DFT results

| Formula | Symmetry | System | Method | Remark | Electron band mass [mₑ] |
|---|---|---|---|---|---|
| Li2HgSnS2Se2 | Fmm2 | - | PBEsol | - | 0.16 |
| Ba2AgSbO6 | I4/m | -2.4% uniaxial strain along [001] | HSE06 | - | 2.32 |
| Ag3CuS2 | I41/a | - | HSE06 | - | 0.40 |
| monoclinic AgCNS | - | -0.5% biaxial strain in the (100) plane | PBEsol | - | 0.58 |
| ordered In0.2Sc0.8N | I4/m | -0.75% biaxial strain in the (001) plane | optB88-vdW | - | 0.53 |
| NiCdF6 | R-3 | +2% uniaxial strain along [0001] | PBEsol | doubtful | 3.28 |
| CdB2O4 | I4/m | -3.6% uniaxial strain along [001], other dimensions held | GLLB-SC | - | 0.68 |
| Ba3Mg2Cu2As4 | P-3m1 | - | SCAN | - | 0.63 |